r²SCAN on r²SCAN+rVV10 geometries predicts that reacted ClF3 (split into ClF2 (on Hf) and F (on Hf)) on amorphous HfO2 with a surface fluorine density of 6.7 nm⁻² (surface concentration Γ = 0.84 nm⁻²) (remark: one small patch, and a learned potential made the glass; the surface is metastable, as it has a lower form; other products may be lower) has an adsorption-induced vacuum level shift ΔE_vac (relative to the surface without adsorbate) of 0.56 eV.
r²SCAN on r²SCAN+rVV10 geometries gives reacted TaBr5 (turned into Br5HOTa (with OH from the slab, with no bond to the surface)) on hydroxylated (0001) surface of α-Al2O3 with a bridging OH density of 15.3 nm⁻² (surface concentration Γ = 0.73 nm⁻²) (remark: other products may be lower) an adsorption-induced vacuum level shift ΔE_vac (relative to the surface without adsorbate) of 1.91 eV.
r²SCAN on r²SCAN+rVV10 geometries predicts that reacted GeCl4 (split into Cl3Ge (on O and Zr) and Cl (on Zr)) on bare monoclinic ZrO2(-111) (coverage 0.75 per nm²) (remark: other products may be lower) has an adsorption-induced vacuum level shift ΔE_vac (relative to the surface without adsorbate) of 0.07 eV.
r²SCAN on r²SCAN+rVV10 geometries gives the adsorbed product of the step O-H* + O-SnCl3* → (O)2SnCl2* + HCl (earlier: SnCl4 binds at O-H and loses Cl as HCl) on amorphous SiO2 with 4.1 OH per nm² (coverage 0.69 per nm²) (remark: one small patch, and a learned potential made the glass; the surface is metastable, as it has a lower form; the product may have lower forms) an adsorption-induced vacuum level shift ΔE_vac (relative to the surface without adsorbate) of 0.04 eV.
r²SCAN on r²SCAN+rVV10 geometries gives intact adsorbed Cl2 on bare anatase TiO2(101) (coverage 0.86 per nm²) an adsorption-induced vacuum level shift ΔE_vac (relative to the surface without adsorbate) of -0.26 eV.
r²SCAN on r²SCAN+rVV10 geometries predicts that intact adsorbed imidazole on (OH + H)/Si(100)-(2×1) (one pair per dimer, all OH on one side of the row) (surface concentration Γ = 0.85 nm⁻²) (remark: the surface is metastable, as it has a lower form) has an adsorption-induced vacuum level shift ΔE_vac (relative to the surface without adsorbate) of -0.43 eV.